| Formula | Symmetry | System | Theory | Remark | Result |
|---|---|---|---|---|---|
| adsorbate-free α-Al2O3(1-102) | - | ordered monolayer of the thiol C8H18S (R-SH → RS* + H*, R = octyl, H* on a surface anion), 4.11 molecules/nm², 1 per cell | rev-vdW-DF2 | this kind of calculation missed its lab check | molecular layer thickness, taken as the vertical distance from the uncoated surface's top atom to the layer's top atom, H not counted 9.0 Å |
| CdTe (cadmium(II) telluride) | F-43m, cubic | interstitial Cu at the full screw dislocation core, Burgers vector 1/2⟨110⟩, line along ⟨110⟩, core structure: shuffle set, in the middle of a six-membered ring, one defect per 18.5 Å of line | HSE06 on r2SCAN geometries | the same calculation in r2SCAN missed its lab check in Si; the core shifts or is rebuilt, so it depends on the defects' spacing | Eb to the dislocation (q = +1, Eb > 0 attractive) 0.73 eV |
| dissociation of adsorbed AlClI3 into AlI3* and Cl* on Al-terminated NiAl(100) | - | - | optB88-vdW//rev-vdW-DF2 | the same calculation in rev-vdW-DF2 missed its lab check; an adsorbate has partly split | intrinsic activation energy of the surface step, from the adsorbed reactant 0.19 eV |
| α-gallium mononitride | - | tin–vacancy complex (Sn_{Ga}–V_{N}), lowest-energy structure taken separately for each charge | HSE06 | not checked against measurements | P_min (q = 0), lowest principal value of the elastic dipole tensor Pij (P > 0 for expansion) -1.8 eV; intermediate eigenvalue of the elastic dipole tensor in charge state 0 (positive for lattice expansion) 2.0 eV; largest principal value of the elastic dipole tensor in charge state 0 (positive for lattice expansion) 15.7 eV |
| a-In-Ga-O (cation ratio In:Ga = 3:1) | - | O atom (bonded to 4 In; 3.14 Å from the defect) at an O vacancy holding two H (charge +2; as one H on metal and a hydroxyl; the missing O was bonded to 4 In; nearest metals In at 2.2 Å, In at 2.2 Å, In at 2.2 Å, In at 2.7 Å and In at 3.8 Å) | r2SCAN | not checked against measurements; a learned potential made the glass; without the cell's charged background, about 0.2 eV higher per unit of positive charge; with the core hole its sign may differ | initial-state O 1s binding energy relative to the average for oxygen in the defect-free film 0.70 eV; initial-state ΔBE(O 1s) vs. the same atom without the defect 0.26 eV |
| polar o-Hf0.5Zr0.5O2 with 18.8% of the cations replaced by Tb and 4.69% of the O sites left vacant as compensation | - | 0 GPa, Hf13Zr13Tb6O61 quasirandom supercell, single configuration, single domain, 1-axis on the long axis, 3-axis on the polarization vector as defined from cubic fluorite | r2SCAN | not checked against measurements; the polar phase is strongly distorted; a more distorted form of the stress-free polar phase is lower | piezoelectric modulus e33 -0.37 C/m2; piezoelectric modulus e31 0.06 C/m2; piezoelectric modulus e32 -0.46 C/m2; piezoelectric modulus e15 0.06 C/m2; piezoelectric modulus e24 0.55 C/m2 |
| C | Fd-3m | B on C's site next to interstitial H, net spin 0 μB at charge 0 and 1 μB at charge -1 | HISS | the pair isn't bound at some charges; one vibration describes it poorly; such values missed their lab check | Huang–Rhys factor on the q = 0 potential energy surface, starting from the q = -1 structure 9.6; effective mode energy in charge state 0, one-dimensional 0/-1 configuration coordinate 177 meV; effective mode energy in charge state -1, one-dimensional 0/-1 configuration coordinate 142 meV |
| interstitial F atom at the Σ11 (113)[1-10] symmetric tilt boundary of fluorite-structured CoSi2 | - | 1 solute atom per 0.94 nm² | PBEsol | not checked against measurements; it's nearly two separate defects in one place | segregation energy from its most stable form, which pushes one Co off its site into an interstice, in bulk CoSi2 (negative if bound) (most stable site) -1.74 eV |